First-principles data

Within r2SCAN+rVV10, a single Nb atom on free-standing graphene with a V4 pore formed by removing a C atom together with its three nearest neighbours, 6 rim atoms each capped by one H (remark: not checked against measurements; leaving the opening costs more; a lower state that displaces an atom of the sheet isn't counted) is found to have a barrier to pass through the sheet from its deepest site of 0.27 eV.
single Hf adatom on a free-standing pristine 1H-MoS2 monolayer was studied in HSE06+rVV10 on r2SCAN+rVV10 geometries (remark: not checked against measurements; assumes that the spin changes freely; a lower state that displaces an atom of the sheet isn't counted), where its barrier to pass through the sheet from its deepest site equals 2.29 eV.